* coesite (SiO$_2$), +1% biaxial strain in the (100) plane: DFT (r2SCAN) longest distance from Si to its first shell of neighbours 1.628 Å, strain normal to the (100) plane -0.478 %